MnCsBr2Cl (P4/mmm)
functional: r2SCAN+U+rVV10
EFG tensor eigenvalue Vzz for Cs: -0.74 ×10²¹ V/m²
cesium electric field gradient (EFG) asymmetry parameter: 0.00
Cs quadrupolar coupling magnitude: 0.061 MHz
frequency of the uppermost Cs NQR line: 0.013 MHz
EFG tensor eigenvalue Vzz for Mn: -1.18 ×10²¹ V/m²
manganese electric field gradient (EFG) asymmetry parameter: 0.00

Mn(NH2)2F2 (C2/m)
functional: r2SCAN+rVV10
average Bader volume of Mn: 6.8 Å3
average Bader volume of N: 13.0 Å3
average Bader volume of H: 2.9 Å3
average Bader volume of F: 13.5 Å3

silver cadmium chloride Ag2Cd3Cl8 (C2/m)
functional: r2SCAN+rVV10
electron effective mass: 0.35 m₀

Ag-In-Ga compound Ag8In2Ga (C2/m)
functional: r2SCAN meta-GGA
ħω_p: 7.04 eV
square root of the mean-square Fermi velocity: 11.1 ×10⁵ m/s
resistivity–mean free path product (ρλ): 11.5 ×10⁻¹⁶ Ω m²
ħω_p,min: 6.79 eV
ħω_p (max): 7.33 eV
product of bulk resistivity and mean free path (ρ0λ) along the optimal axis: 10.8 ×10⁻¹⁶ Ω m²